Q: What does LDA give for ordered Si₀.₅Sn₀.₅ (P6₃mc) ((0001) biaxial strain, ε = -1%)?
A: The lowest q = 0 optical phonon frequency ν_opt (minus sign if imaginary) is 37.22 1/cm.

Task: estimate the WC result for Pb₂TeCl₂ (P3̄m1).
Answer: single-crystal elastic constant C13 34.38 GPa, single-crystal elastic constant C33 34.04 GPa, single-crystal elastic constant C44 25.93 GPa, νH 0.344, polycrystalline longitudinal elastic wave velocity vl 2.825 km s⁻¹ and vt (polycrystal) 1.377 km s⁻¹